compound	symmetry	method	inverse screening length μ [Å⁻¹]
MgAlON	#29	a fit to the RPA's screening (on r2SCAN's bands)	1.35
Ca₂SnO₄ (calcium orthostannate)	#55	a fit to the RPA's screening (on r2SCAN's bands)	1.43
CaZrV₂O₈	#119	a fit to the RPA's screening (on r2SCAN's bands)	1.38
Ba₃SiO₅ (tribarium silicate)	#140	a fit to the RPA's screening (on r2SCAN's bands)	1.38